Calculated properties

Task: estimate the GFN1-xTB (tight binding) result for Sn$_{4}$GeSi$_{7}$ (Pm) (remark: without LO-TO splitting).
Answer: highest optical phonon frequency at Γ 495 1/cm